Simulation summary

formula & space group & system & method & remark & result \\
\hline
monoclinic Se2 Si1 & P21/c, #14 & point defect P(Si), site 4e at 0.34 0.15 0.72, in the growth that favours it most & r²SCAN+rVV10 with HSE06 band edges & - & formation energy in the +1 charge state with the Fermi level at the valence band maximum -0.71 eV; formation energy in the 0 charge state with the Fermi level at the valence band maximum 0.72 eV; formation energy in the -1 charge state with the Fermi level at the valence band maximum 2.54 eV \\
rhombohedral Hf1 O6 Sr4 & R-3c, #167 & (10-11)-oriented surface, top layer Sr, then O and, on the other side, top layer O, then 2 Sr & r2SCAN & - & averaged surface energy E_surf 1.02 J m-2; energy of filled surface states above the top of the valence band 0.35 eV; depth of empty surface states below the conduction band minimum 1.29 eV; mean direction-averaged surface stress (tensile positive) 0.7 N/m \\
MgHgSe2 & P-4m2 & Cr on Mg's site & r²SCAN+rVV10 with HSE06 band edges & further charges may be stable & no. of unpaired e⁻ (charge +2) 2; no. of unpaired e⁻ (charge +1) 3; no. of unpaired e⁻ (charge 0) 4 \\
Cu2.667Ag0.333PSe4 & Pmn21 & random alloy & r2SCAN & - & formation energy from the elements -0.2 eV/atom \\
monoclinic Ca2 Nb1 O6 Rh1 & P21/c, #14 & (010)-oriented surface, top layer a half layer of O, then a half layer of O, Ca, O, RhNb, O, Ca, 2 O, 2 O and Ca, from the bulk band edges & r2SCAN & - & ionization potential 6.2 eV \\
rock-salt SrS & - & point defect Na(Sr) & r²SCAN+rVV10 with HSE06 band edges & further charges may be stable & acceptor ionization energy (0/-) 0.51 eV; (0/-) CTL below the CBM 2.94 eV \\
monoclinic Cs1 Sb1 Se2 & P21/c, #14 & (100)-oriented surface, top layer Sb, then Se & r²SCAN+rVV10 & - & Sb surface-atom displacement along the outward normal, referenced to the slab center 0.00 Å \\
brannerite-type MgV2O6 & - & self-trapped electron & r2SCAN & - & trapping energy 0.42 eV; depth of the level below the bottom of the conduction band 1.15 eV; energy cost of the lattice distortion 0.73 eV; migration barrier 0.12 eV \\
orthorhombic As1 S1 & Pbcn, #60 & point defect V(As), site 8d at 0.12 0.14 0.2, in the growth that favours it most & r²SCAN+rVV10 with HSE06 band edges & - & formation energy in the +1 charge state with the Fermi level at the valence band maximum 0.48 eV; formation energy in the -2 charge state with the Fermi level at the valence band maximum 3.40 eV; formation energy in the -3 charge state with the Fermi level at the valence band maximum 4.91 eV \\
rhombohedral Fe6 Si1 & R-3m, #166 & (0001)-oriented surface, top layer a half layer of Fe, then Fe, Fe, Fe and Fe & r2SCAN & - & vacuum work function 3.9 eV \\
tetragonal Ga1 La1 O4 Sr1 & I4mm, #107 & point defect Zr(La) & r²SCAN with HSE06 band edges & further charges may be stable & no. of unpaired e⁻ (charge +1) 0.00; no. of unpaired e⁻ (charge 0) 1 \\
SrFe3O(PO4)3 & P21/m & (100) surface, ending in O over 2 O, from the bulk band edges & HSE06 & - & conduction band minimum below the vacuum level 5.2 eV \\